DFT results

NiSr₃Ca [Fmm2] by DFT (PBEsol) → cell length a 8.232 Å, lattice constant b 8.252 Å, c-axis lattice parameter 11.63 Å, ρ 3.041 g cm⁻³, mean distance to the closest neighbouring atom 2.828 Å, mean Ni–neighbor distance (6 nearest neighbors) 2.876 Å
Hf2CoNi6, (001) film, about 12 Å thick (on the ordered crystal's own axes) by DFT (PBEsol) → cell length a 4.608 Å, lattice constant b 8.067 Å, mean distance to the closest neighbouring atom 2.430 Å, height difference Δz between the highest and lowest atoms 9.952 Å
PdF4, Co substituting for Pd in a sheet, 1 in 4 by DFT (r2SCAN) → cell length a 4.648 Å, lattice constant b 5.404 Å, height difference Δz between the highest and lowest atoms 3.145 Å, doped-site bond distance d_avg, averaged over the 6 nearest neighbours 1.879 Å, per-atom area change ΔA/A0 -0.083 %
B2 CuPd [Pm3̄m], Sn_Cu, 1 of 16 replaced by DFT (r2SCAN) → cell length a 2.998 Å, doped-site bond distance d_avg, averaged over the 8 nearest neighbours 2.637 Å, relative variation of the volume per atom 1.815 %
Tl₂SrO₂ [R3̄m], Pb_Tl, 1 of 14 replaced by r²SCAN+D3(BJ) → cell length a 3.594 Å, doped-site bond distance d_avg, averaged over the 3 nearest neighbours 2.303 Å, relative variation of the volume per atom -0.143 %
Ir₃TbB₂ [P6/mmm], C_B, 1 of 12 replaced by DFT (PBEsol) → cell length a 5.400 Å, c-axis lattice parameter 3.122 Å, doped-site bond distance d_avg, averaged over the 6 nearest neighbours 2.153 Å, relative variation of the volume per atom -0.174 %
SnHfS₃Se [P3m1], P_S (site 4 of 6), 1 of 18 replaced by r²SCAN+D3(BJ) → cell length a 3.698 Å, c-axis lattice parameter 23.93 Å, doped-site bond distance d_avg, averaged over the 3 nearest neighbours 2.569 Å, relative variation of the volume per atom -0.028 %
Sn₄Hf₃Cu₄ [I4̄2m] by DFT (r2SCAN) → cell length a 6.121 Å, c-axis lattice parameter 12.21 Å
CuAuK₄As₂ [C2/m], Hg_Au, 1 of 4 replaced by DFT (r2SCAN) → cell length a 7.747 Å, lattice constant b 9.973 Å, c-axis lattice parameter 5.931 Å, doped-site bond distance d_avg, averaged over the 2 nearest neighbours 2.651 Å, relative variation of the volume per atom 0.731 %
InSe [P1̄] by r²SCAN+D3(BJ) → cell length a 4.103 Å, lattice constant b 4.757 Å, c-axis lattice parameter 6.212 Å, ρ 5.995 g cm⁻³, mean distance to the closest neighbouring atom 2.677 Å, mean Se–neighbor distance (3 nearest neighbors) 2.683 Å; vs experimental value: InSe (phase not stated): density = 5.55 g/cm³
ordered Ga₀.₅Al₀.₅As₀.₅Sb₀.₅ [P4̄m2], C_As, 1 of 8 replaced by DFT (r2SCAN) → cell length a 4.116 Å, c-axis lattice parameter 11.75 Å, doped-site bond distance d_avg, averaged over the 4 nearest neighbours 2.046 Å, relative variation of the volume per atom -3.858 %
Pt₂ZrS₂Se₄ [Cm], Sb_S (next to 1 Pt and 2 Zr), 12.5% Sb-doped by r²SCAN+D3(BJ) → cell length a 18.51 Å, lattice constant b 3.684 Å, c-axis lattice parameter 5.808 Å, doped-site bond distance d_avg, averaged over the 3 nearest neighbours 2.939 Å, relative variation of the volume per atom 0.584 %
NiVLaP₂ [I4̄m2] by DFT (PBEsol) → cell length a 3.824 Å, c-axis lattice parameter 11.34 Å
Heusler Co₂FeGe [Fm3̄m], Pb_Co, 1 of 16 replaced by DFT (r2SCAN) → cell length a 5.810 Å, doped-site bond distance d_avg, averaged over the 8 nearest neighbours 2.690 Å, relative variation of the volume per atom 5.701 %
Cu₂RhBa [R3m], Cs_Ba, 1 of 8 replaced by DFT (r2SCAN) → cell length a 4.312 Å, c-axis lattice parameter 16.42 Å, doped-site bond distance d_avg, averaged over the 2 nearest neighbours 3.097 Å, relative variation of the volume per atom 1.193 %
Sn₂Co [I4/mcm], Nb_Sn, 1 of 16 replaced by DFT (r2SCAN) → cell length a 6.276 Å, c-axis lattice parameter 5.429 Å, doped-site bond distance d_avg, averaged over the 15 nearest neighbours 3.095 Å, relative variation of the volume per atom -1.098 %
ordered Sn₀.₂Si₀.₈ [Imm2] by DFT (r2SCAN) → cell length a 4.000 Å, lattice constant b 20.08 Å, c-axis lattice parameter 5.656 Å
Pt2In3 [P-3m1], Sc substituting for Pt, 1 in 12 by DFT (r2SCAN) → cell length a 4.619 Å, c-axis lattice parameter 5.589 Å, doped-site bond distance d_avg, averaged over the 11 nearest neighbours 2.952 Å, relative variation of the volume per atom 2.317 %
La8GeP3Te4 [R-3m], I substituting for Te (site 1 of 2), 1 in 8 by DFT (r2SCAN) → cell length a 8.791 Å, c-axis lattice parameter 22.50 Å, doped-site bond distance d_avg, averaged over the 6 nearest neighbours 3.356 Å, relative variation of the volume per atom 0.193 %
Mn5Si3-type Y₅Si₃, Be_Si, 1 of 18 replaced by DFT (r2SCAN) → cell length a 8.445 Å, c-axis lattice parameter 6.420 Å, doped-site bond distance d_avg, averaged over the 11 nearest neighbours 3.186 Å, relative variation of the volume per atom 0.059 %
ZnMn₄N₃ [P6₃/mmc], Al_Zn, 25% Al-doped by DFT (PBEsol) → cell length a 2.815 Å, c-axis lattice parameter 21.87 Å, doped-site bond distance d_avg, averaged over the 12 nearest neighbours 2.724 Å, relative variation of the volume per atom -0.062 %
ordered Cd₀.₁₂₅Hg₀.₅Zn₀.₃₇₅Te [Cmm2], Ga_Zn (site 2 of 2), 1 of 6 replaced by DFT (r2SCAN) → cell length a 9.077 Å, lattice constant b 9.171 Å, c-axis lattice parameter 12.74 Å, doped-site bond distance d_avg, averaged over the 4 nearest neighbours 2.766 Å, relative variation of the volume per atom 1.174 %
Sr4Zn [Pm-3m], Ga substituting for Zn, 1 in 8 by DFT (r2SCAN) → cell length a 6.310 Å, doped-site bond distance d_avg, averaged over the 6 nearest neighbours 3.134 Å, relative variation of the volume per atom 0.204 %
zincblende AlAs, Bi_As, 1 of 27 replaced by DFT (r2SCAN) → cell length a 5.703 Å, doped-site bond distance d_avg, averaged over the 4 nearest neighbours 2.640 Å, relative variation of the volume per atom 1.286 %